{"formula": "amorphous InGaZnO4 (cooled at 270 K/ps)", "case": "O atom (bonded to 2 In, 1 Ga and 1 Zn at 1.83 to 2.21 Å), defect-free, quenched sample 1", "xc": "LAK on r2SCAN geometries", "remark": "such values missed their lab check; a learned potential made the glass", "C_Q(¹⁷O) [MHz]": -2.58}
{"formula": "amorphous oxide with a metal composition of In:Ga:Zn = 3:1:2", "case": "O atom (bonded to 1 In, 1 Ga and 1 Zn at 1.85 to 2.16 Å), melt-quench model no. 7, without defects", "xc": "r²SCAN", "remark": "such values missed their lab check; a learned potential made the glass", "C_Q(¹⁷O) [MHz]": 4.52, "electric-field-gradient (EFG) asymmetry η": 0.46}
{"formula": "amorphous oxide with a metal composition of In:Ga:Zn = 2:2:1", "case": "O atom (of a hydroxyl; neighbours Ga at 1.89 Å (which has 4 O), Zn at 2.15 Å (5 O); H at 0.967 Å; 0.97 Å from the defect) at interstitial H (charge +1; as a hydroxyl; nearest metals Ga at 2.3 Å, Zn at 2.6 Å, Ga at 2.9 Å, In at 3.1 Å and Ga at 3.2 Å)", "xc": "r²SCAN", "remark": "such values missed their lab check; a learned potential made the glass; includes a lasting rearrangement of the glass", "C_Q(¹⁷O) [MHz]": 7.32, "electric-field-gradient (EFG) asymmetry η": 0.80}
{"formula": "a-GaZnO (Ga:Zn = 1:5)", "case": "O atom (bonded to 4 Zn; 3.21 Å from the defect) at interstitial H (charge -1; as a hydroxyl; nearest metals Zn at 2.2 Å, Ga at 2.3 Å, Zn at 2.5 Å, Zn at 2.6 Å and Zn at 2.7 Å)", "xc": "HSE06 on r2SCAN geometries", "remark": "such values missed their lab check; a learned potential made the glass; metals trap two of the electrons, and in HSE06 such forms are almost never as stable as charge +1; includes a lasting rearrangement of the glass", "C_Q(¹⁷O) [MHz]": -3.30}